Simulation summary

r²SCAN run on V_In + 2 H near the a-HfO2/a-In2O3 interface, 0.8 Å into the amorphous In2O3 from interface 1 (remark: one site in one model; the carrier is trapped on other atoms nearby; not checked against measurements) finished: binding energy (positive if bound) relative to 2 free H atoms (charge 0 before and after) = 9.15 eV
r²SCAN run on V_O + 2 H near the a-La2O3/a-SiO2 interface, 0.5 Å into the amorphous La2O3 from interface 1 (remark: one site in one model; a nearby site is lower; a lower state of another sort isn't counted; includes a wider rearrangement of the stack; a lower structure may be missing; the passivant doesn't stay bonded at the defect; an unsure charge correction; not checked against measurements) finished: binding energy (positive if bound) relative to 2 free H atoms (Fermi level at the VBM of amorphous La2O3) = 9.44 eV